DFT results

Formula	Space group	Theory	Formation energy [eV per atom]
monoclinic PoSe2	C2/m	optB88-vdW	-0.06